| compound | system | theory | remark | result |
|---|---|---|---|---|
| tetragonal P4mm PbTiO$_3$(001) slab between two Co-terminated CoAl(001) contacts held at the same potential | 16 cation planes thick, ending in TiO2 below and PbO above, CsCl-type CoAl strained to fit the film, abrupt single-domain model, polarized away from the top interface | r²SCAN+rVV10 | not checked against measurements | perpendicular strain ε$_⊥$ at the centre of the film, measured from bulk with the same in-plane lattice -1.7 %; average out-of-plane polar cation–anion displacement in the bulk 0.41 angstrom |
| w-GaN(0001) capacitor with SrO-terminated SrVO$_3$(001) electrodes under short-circuit boundary conditions | 8 cation planes thick, cubic perovskite SrVO3 strained to fit the film, abrupt single-domain model | r²SCAN+rVV10 | not checked against measurements; an electrode reconstructed | perpendicular strain ε$_⊥$ at the centre of the film, measured from bulk with the same in-plane lattice -0.4 % |